Computed values

When a neutral vacant Ag site (3-fold site) in Ag₅Pb₂O₆ (P3̄1m) (26-atom supercell, referenced to the pure elements) is calculated with DFT (PBEsol), the defect formation energy is 0.4 eV.
When HfTi4C5 (I4/mmm) is calculated with hybrid DFT (HSE06), the D(E) averaged from about 0.2 eV below to about 0.2 eV above EF is 0.101 states/eV per atom.
We ran r2SCAN+D3(BJ)+SOC on the (100) surface of HfTaN (P4/nmm) (4.9 Å film) (remark: doubtful: it includes the strain energy of another functional's geometry) and found that its specific surface energy is 3.0 J/m^2.
We ran PBEsol+DMFT on a (112̄0) slab of PdPbF₆ (R3̄m) (3.7 Å thick film) and found that its highest long-lived on-site d-electron moment in the paramagnetic (PM) phase is 0.057 μ_B and its highest instantaneous on-site magnetic moment of the d electrons is 1.013 μ_B.
We ran SevenNet-0 (machine-learned potential) on Ru4CuAl5 (P4/m) and found that its ΔEf is -0.7 eV per atom.
We ran DFT (r2SCAN) on a (100) slab of Pd₈SnAs₂ (P1̄) (8.9 Å thick film) and found that its specific surface energy is 1.2 J/m^2.
When a neutral N-on-Ga antisite defect (site 2 of 3) in InGa₅Al₂N₈ (C222) (32-atom supercell, referenced to the pure elements) is calculated with hybrid DFT (HSE06) (remark: doubtful: it includes the strain energy of another functional's geometry), the defect formation energy is 7.7 eV.
When Cu7Zn2Ga2 (Imm2) is calculated with DFT (r2SCAN), the volume is 13 Å³ per atom.
We ran DFT (r2SCAN) on a (110) slab of K₂OsBr₆ (C2/m) (5.9 Å thick film) and found that its specific surface energy is 0.1 J/m^2.
We ran hybrid DFT (HSE06) on In₃P₂As (C2) and found that its volume is 27 Å³ per atom.
When a vanadium dopant on a Pd site in MoSi2-type Ti₂Pd (I4/mmm) (1-in-9 replacement) is calculated with r2SCAN+D3(BJ)-ATM, the substitution energy is 1.5 eV.
When a neutral Hf-on-Ta antisite defect in Hf₃Ta₂C₅ (C2/m) (30-atom supercell, referenced to the pure elements) is calculated with DFT (PBEsol), the defect formation energy is -0.6 eV.
We ran DFT (r2SCAN) on Sb substituting for Y in tetragonal YNbO4 (I41/a) (1 in 8) (remark: doubtful: the cell's symmetry or starting geometry may have kept it from a lower structure) and found that its substitution energy is 8.0 eV.
We ran hybrid DFT (HSE06) on the (110) surface of HfNbMnCo (F-43m) (6.5 Å film) and found that its net magnetization is 0.8 μ_B/atom.
When a neutral vacant In site in UPdIn (P31m) (27-atom supercell, referenced to the pure elements) is calculated with hybrid DFT (HSE06) (remark: doubtful: it includes the strain energy of another functional's geometry), the defect formation energy is 2.9 eV.
When a neutral vacant Sc site in ScNbCo₄ (F4̄3m) (supercell of 24 atoms) is calculated with PBEsol+DMFT, the highest long-lived on-site d-electron moment in the paramagnetic (PM) phase is 0.358 μ_B and the highest instantaneous on-site magnetic moment of the d electrons is 1.768 μ_B.